DFT results

## Si(100)-(2×1), with one Cl on each dimer atom, etch step (*Ge)2(*GeCl)SiCl → the surface without it + SiCl2(g) (SiCl2 leaving, with its neighbour's Cl; Ge in place of three of the site's Si neighbours), 1.18 nm² cell
r2SCAN+rVV10 results
remark: not checked against measurements; for the first to leave a perfect terrace
reaction energy excluding product desorption: 3.75 eV

## the reaction MoCp2Cl2* + Al(CH3)3* → MoCp2Cl* + Al(CH3)3Cl* on Mo(110)
r2SCAN+rVV10//rev-vdW-DF2 results
remark: this method puts whole depositions too far uphill; a pose with a barely broken bond is lower
energy change of the surface reaction, each species adsorbed on its own: -2.10 eV

## surface reaction Ti(C$_6$H$_6$)(NH$_2$)_ads → Ti(NH$_2$)_ads + C$_6$H$_6$_ads at the N/Ti-terminated (100) surface of TiN
r2SCAN+rVV10//rev-vdW-DF2 results
remark: this method puts whole depositions too far uphill
energy change of the surface reaction, each species adsorbed on its own: 1.72 eV

## (001) surface of CuCl$_2$, ligand transfer Cl* + Zn(C2H5)2 → C2H5* + ZnCl(C2H5), which hands C2H5 to a top Cu atom (originally bonded to 4 Cl), in-plane supercell area: 1.67 nm2
rev-vdW-DF2//r2SCAN+rVV10 results
remark: not checked against measurements; a lower magnetic state may exist; its electronic state is in doubt; the product has a lower form
energy of the separated products relative to the separated reactants: -0.14 eV
E$_{des}$(product): 1.00 eV

## amorphous Si$_3$N$_4$ surface with 4.3 NH$_2$ nm⁻² and 4.3 NH nm⁻², reaction [C2H3O2]* + Mo(PhEt)2 → [C2H3O2]Mo(PhEt)* + PhEt (Mo(PhEt)2 = bis(ethylbenzene)molybdenum) at a full inhibitor layer of acetic acid (bound by AcOH + NH2* → C2H3O2* + NH3; 4.3 per nm²), 1.16 nm² periodic slab model
rev-vdW-DF2//r2SCAN+rVV10 results
remark: not checked against measurements; its edge-sharing tetrahedra may be unusually reactive; one patch of a glass that a learned potential made; the slab has a lower form
reaction energy with the products still adsorbed, referenced to the separated reactants: 0.88 eV
reaction energy to the fully separated products, referenced to the separated reactants: 0.45 eV

## surface reaction CH$_3$CH_ads → CH$_2$CH_ads + H_ads on NiSi(010) terminated by both Ni and Si atoms (axis convention b < a < c)
rev-vdW-DF2 results
remark: not checked against measurements
energy change of the surface reaction, each species adsorbed on its own: 0.13 eV

## the reaction CH3O* → HCHO* + H* on Si-terminated Mo3Si(110)
rev-vdW-DF2 results
remark: not checked against measurements
energy change of the surface reaction, each species adsorbed on its own: 0.74 eV

## clean Cu(111), reaction [CHO2]* + HfCp(NMe2)3 → NMe2* + [CHO2]Hf(C5H5)(NMe2)2* (HfCp(NMe2)3 = (cyclopentadienyl)tris(dimethylamido)hafnium) at a full inhibitor layer of HCOOH (bound by HCOOH → CHO2* + ½ H2; 6.7 per nm²), 1.48 nm² periodic slab model
r2SCAN+rVV10 results
remark: not checked against measurements; a surface atom is drawn up, over an unknown barrier
reaction energy with the products still adsorbed, referenced to the separated reactants: 0.09 eV

## reaction Si(CH3)2(N(C(CH3)(NCH3))(CH3))* → Me-amd* + Si(CH3)2* on Ru(0001), Me-amd: N,N'-dimethylacetamidinate
optB88-vdW//rev-vdW-DF2 results
remark: not checked against measurements
energy change of the surface reaction, each species adsorbed on its own: -0.11 eV

## otherwise H-terminated Ge(110), reaction SiH3* + H* → SiH2* + H2(g) (elimination from an adsorbed fragment; the group's H leaves with the other site's H) at two bonded surface atoms (Ge-SiH3 and Ge-H), 1.36 nm² simulation cell
HSE06-D3(BJ)//r2SCAN+rVV10 results
remark: not checked against measurements
ΔE$_{rxn}$ (separated products, best site found): 1.66 eV

## adsorbate-free m-HfO$_2$(001), etch step (*Cl)3(*O)(*OH)HfCl → the surface without it + HfCl4(g) (HfCl4 leaving; once the site has reacted with 4 HCl), in-plane supercell area: 1.06 nm2
ωB97M-V//r2SCAN+rVV10 results
remark: not checked against measurements; the surface is metastable, as it has a lower form
reaction energy with the separated products as the final state: 1.90 eV
E$_{des}$(product): 2.91 eV

## bare a-Al$_2$O$_3$, reaction O-[C4H12NSi]* + HfCl4 → O-HfCl3* + [C4H12NSi]Cl* at a full inhibitor layer of (dimethylamino)trimethylsilane (bound by SiMe3(NMe2) → SiC4H12N* + CH3*; 0.9 per nm²), 1.11 nm² periodic slab model
HSE06-D3(BJ)//r2SCAN+rVV10 results
remark: not checked against measurements; one patch of a glass that a learned potential made
reaction energy with the products still adsorbed, referenced to the separated reactants: -1.42 eV

## α-cristobalite SiO$_2$(101) with single silanols (one OH per surface Si) at 4.9 per nm², reaction O-Mo(NMe2)3* → O-MoH(NMe2)2* + MeN=CH2 (β-hydride elimination; following O-H* + Mo(NMe2)4 → O-Mo(NMe2)3* + HNMe2; the grafted Mo is bonded to one O of the surface), 1.63 nm² simulation cell
r2SCAN+rVV10 results
remark: not checked against measurements
surface reaction energy excluding product desorption: 0.50 eV

## F atom transfer from adsorbed SiF2I2 to the Si-terminated CoSi2(111) surface, leaving SiFI2*
RPBE//rev-vdW-DF2 results
remark: not checked against measurements
energy change of the surface reaction, each species adsorbed on its own: -0.33 eV

## dissociation of adsorbed C$_2$H$_5$ into adsorbed C$_2$H$_4$ and H on the Al/Rh-terminated RhAl(110) surface
r2SCAN+rVV10//rev-vdW-DF2 results
remark: not checked against measurements
energy change of the surface reaction, each species adsorbed on its own: -0.65 eV

## the reaction Rh(CH2CHCH2)* + O* → Rh* + CH2CHCH2O* on Rh(111)
RPBE//rev-vdW-DF2 results
remark: this method puts whole depositions too far uphill
energy change of the surface reaction, each species adsorbed on its own: 1.27 eV